First-principles data

Calculations on orthorhombic Cu3O4 in Cmmm with r2SCAN+rVV10 yield an enthalpy of formation of -0.63 eV atom⁻¹. Calculations on BaBi2Nb2O9 in I4/mmm with HSE yield a computed min. direct gap of 3.24 eV, a computed SOC-corrected band gap of 2.75 eV, a calculated density of 7.72 g/cm³ and a formation energy ΔE_cp relative to the most competing phases of 32 meV atom⁻¹. Measurements on it find a band gap of 3.3 eV (tetragonal). With r²SCAN, we obtain for tetragonal Ti2Na2Sb2O in I4/mmm a max. atomic moment of 0.53 Bohr magnetons, a magnetisation μ_0M of 0.00 T, a magnitude of the spin polarization at the Fermi level of 0.0 % and an energetic preference for ferromagnetism over the lowest-lying alternative ordering of -24 meV per magnetic atom. With vdW-DF-cx, we obtain for SnSe in Cmc21 an enthalpy of formation of -0.45 eV atom⁻¹. Experimentally, SnSe (Pnma) has a formation enthalpy of -88.7 kJ/mol (298.15 K). With r²SCAN, we obtain for cubic Ni6Ce6P17 in I-43m a calculated density of 5.53 g/cm³, a formation energy ΔE_cp relative to the most competing phases of 7 meV atom⁻¹, an atomisation energy per atom of 4.76 eV atom⁻¹ and a D(E_F) of 0.50 per eV per atom. Calculations on AgPb2BS4 in I-42m (gap: HSE06, wavelength: 589, thickness: 500) with r2SCAN+rVV10 with independent particles and HSE06's gap yield an electronic contribution to the relative permittivity at the independent-particle level of 12.23. Calculations on hexagonal Pt4NiLa in P6/mmm with r²SCAN (remark: the magnetic order is undecided) yield a max. atomic moment of 0.41 Bohr magnetons, a magnetisation μ_0M of 0.05 T, a magnitude of the spin polarization at the Fermi level of 4 % and an energetic preference for ferromagnetism over the lowest-lying alternative ordering of 3 meV per magnetic atom. With r²SCAN, we obtain for rhombohedral Zn4Ni6Mn3Sb7 in R3 an enthalpy of formation of -0.26 eV atom⁻¹. With r²SCAN, we obtain for tetragonal Li2MoO4 (lithium molybdate) in I-42d a B_0 of 51 GPa. Calculations on orthorhombic perovskite potassium calcium chloride with r2SCAN+rVV10 yield a calculated density of 2.21 g/cm³, a formation energy ΔE_cp relative to the most competing phases of -6 meV atom⁻¹ and an atomisation energy per atom of 4.04 eV atom⁻¹. Measurements on KCaCl3 (Pnma) find a density of 2.16 g/cm³ (chlorocalcite (orthorhombic)). With r2SCANh, we obtain for tetragonal AlLi2NaP2 in I-42d a computed band gap E_g of 2.50 eV. Calculations on orthorhombic URbF6 in Cmme with r2SCAN+rVV10 yield a calculated density of 5.26 g/cm³, a formation energy ΔE_cp relative to the most competing phases of 10 meV atom⁻¹ and an atomisation energy per atom of 5.24 eV atom⁻¹. With r2SCAN+rVV10, we obtain for rhombohedral TlNaSe2 in R-3m an enthalpy of formation of -0.66 eV atom⁻¹. With r²SCAN, we obtain for rhombohedral TaMg2LuO6 in R3 a cell volume per atom of 11.4 Å³/atom. Calculations on monoclinic U3BC2 in C2/m with r²SCAN yield an enthalpy of formation of -0.29 eV atom⁻¹. With r²SCAN, we obtain for monoclinic Fe2Rb8O7 in P2_1/c a cell volume per atom of 21.5 Å³/atom.